First-principles data

formula & symmetry & theory & remark & result & experiment \\
\hline
AlCo2Ge2 & P-3m1 & r2SCAN meta-GGA & - & formation energy -0.2 eV atom⁻¹ & - \\
ScZrZnCd & I4/mmm & r2SCAN+SOC & - & volume 20 Å^3/atom & - \\
NbCsRb2S4 & I-42m & SevenNet-0 (machine-learned potential) & doubtful: it relaxed to a cell whose proportions differ from the given one's by over 8% & formation energy -1.2 eV atom⁻¹ & - \\
Ni3Co & R-3m & r2SCAN meta-GGA & - & electronic DOS in a window of about ±0.2 eV centered on the Fermi energy 1.056 states/eV per atom; mean Fermi velocity ⟨vF⟩ 3.474 10⁵ m/s; spin polarisation near the Fermi level -73.85 %; largest on-site spin moment 1.954 μ_B & Ni3Co (Fm-3m): ordered moment 1.9 μB (for Co, neutron diffraction) \\